Calculated properties

Q: What does r2SCAN with half a core hole give for an O atom (neighbours Ga at 1.86 Å (which has 4 O), In at 2.14 Å (6 O), Zn at 2.15 Å (5 O), In at 2.17 Å (6 O)) in amorphous In-Ga-Zn oxide (In:Ga:Zn = 3:1:1) (defect-free, quenched sample 8, 1 eV broadening, energy scale calibrated to ZnO's measured peak) (remark: not checked against measurements; a learned potential made the glass)?
A: The O K-edge XANES peak height (absolute cross section, peak 1 of 2) is 1.04 Mb and the O K-edge XAS intensity at the top of peak 2 of 2 (as a cross section) is 1.16 Mb.

Q: What does PW6B95-D3(BJ) on a saddle from the learned potential OrbMol-v2 give for the abstraction reaction RhH(PF3)4 + OH → Rh(PF3)4 + H2O in the gas phase (remark: not checked against measurements; DFT didn't confirm this saddle)?
A: The relative electronic energy of the doublet TS (separated reactants = 0) is -4.1 kJ/mol.

Task: estimate the ωB97M-V/SMD//B3LYP-D4 result for the transition state in the aqueous cleavage of the Ti-O bond of Ti(OH)2F-OTi(OH)3 (a cluster model of TiO2) by acid hydrolysis with H3O⁺ (3 further explicit waters, etchant at 1 mol/L, hydrolysis; at this point: Ti-O breaks).
Answer: Wiberg bond order (WBO) of the titanium–oxygen bond to the leaving group 0.03

Q: What does binary-encounter-Bethe (BEB) theory on G0W0 levels//ωB97X-D3(BJ) give for gaseous IrCp(PMe3) (name: (cyclopentadienyl)(trimethylphosphine)iridium) (remark: not checked against measurements)?
A: The rate coefficient for ionization by electron impact (Maxwell–Boltzmann distribution, k_BT_e = 2 eV) is 3.6e-15 m³/s, the rate coefficient for ionization by electron impact (Maxwell–Boltzmann distribution, k_BT_e = 3 eV) is 1.7e-14 m³/s, the rate coefficient for ionization by electron impact (Maxwell–Boltzmann distribution, k_BT_e = 5 eV) is 7.6e-14 m³/s and the rate coefficient for ionization by electron impact (Maxwell–Boltzmann distribution, k_BT_e = 10 eV) is 3.1e-13 m³/s.